First-principles data

Calculations on Ta4BAs (P4/mcc) with DFT (r2SCAN) yield a shear modulus of elasticity of 121 GPa, a tensile modulus of 309 GPa, a Poisson's ratio of 0.28, a ρ_calc of 14.8 g/cc, a B of 231 GPa and a Ranganathan–Ostoja-Starzewski anisotropy index of 0.11. Calculations on ZrNiBaS3 (#63) with hybrid DFT (HSE06) yield a calculated VBM–CBM gap of 0.3 eV. Calculations on AlPt2Ca (#59) with DFT (r2SCAN) yield an average Ca Bader charge of 1.46 e, an average Pt Bader charge of -1.72 e and an average Al Bader charge of 1.98 e. With r2SCAN+U+rVV10, we obtain for PaTiBr6 (C2/m) an effective hole mass mh parallel to [101] of 23 m_e. Calculations on TaGaO4 (#65) with DFT (r2SCAN) yield a band gap pressure coefficient of 1.4 meV/GPa, a calculated change in band gap per unit volumetric strain of -0.30 eV, a calculated direct-gap volume deformation potential aV of -0.30 eV and a B of 206 GPa. Calculations on Ga5AgCa2 (#63) with DFT (r2SCAN) yield an interband contribution to ε2 at 3 eV of 16 and an interband contribution to ε2 at 5 eV of 4.7. With r2SCAN shifted to the HSE06 gap, we obtain for GaLiCl3 (#62) a direct optical absorption onset E_onset at 1 μm⁻¹ of 5.16 eV, a calculated excess of the optical onset over the energy gap of 0.09 eV, a direct optical absorption onset E_onset at 10 μm⁻¹ of 5.21 eV, a coefficient of direct absorption for 589 nm light of 0.00 per μm and an ideal solar conversion efficiency of a 0.5 micron thick PV cell without phonon-assisted absorption of 0.0 %. Calculations on KRb4F5 (#87) with DFT (r2SCAN) yield an E_f of -2.9 eV/atom. Calculations on Zr2IBr5 (#38) with hybrid DFT (HSE06) yield a calculated minimum direct band gap of 1.00 eV, a calculated Eg^SOC of 0.84 eV and a calculated minimum vertical band gap in the presence of SOC of 0.99 eV. With DFT (r2SCAN), we obtain for Ga2CuIr4Fe (#123) a R(450 nm) of 52 %, a R(550 nm) of 53 %, a R(633 nm) of 51 % and a R(650 nm) of 51 %. Calculations on Pt4Ge3Si (Pm) with DFT (r2SCAN) yield an average volume per atom of 16 Å^3/atom. With DFT (r2SCAN), we obtain for Ga3Lu (#221) an interband contribution to ε2 at 0.5 eV of 61, an interband contribution to ε2 at 0.75 eV of 29, an interband contribution to ε2 at 1 eV of 18, an interband contribution to ε2 at 1.25 eV of 30, an interband contribution to ε2 at 1.5 eV of 42 and an interband contribution to ε2 at 2 eV of 33. Calculations on Mg6YLa2 (#191) with DFT (r2SCAN) yield a lanthanum 5d density of states at the Fermi energy per eV per lanthanum atom of 1.38, a lanthanum 4f density of states at the Fermi energy per eV per lanthanum atom of 0.14 and an yttrium 4d density of states at the Fermi energy per eV per yttrium atom of 1.51. Calculations on Fe2SbSe3 (#6) with DFT (r2SCAN) yield a D(EF) with spin-orbit interaction of 0.56 per eV per atom. Calculations on BaAu4Si2 (Cmmm) with DFT (r2SCAN) yield an unscreened plasma frequency of 5.21 eV, an rms Fermi velocity ⟨v_F²⟩^(1/2) of 7.34 ×10⁵ m/s, a ρ·λ of 14.6 ×10⁻¹⁶ Ω m², an ωp,min of 5.03 eV, a max. plasma freq. of 5.33 eV and a ρ0λ along the best axis of 14.1 ×10⁻¹⁶ Ω m². Calculations on Mo2WNb (#123) with DFT (r2SCAN) yield a DOS at the Fermi level of 0.42 per eV per atom.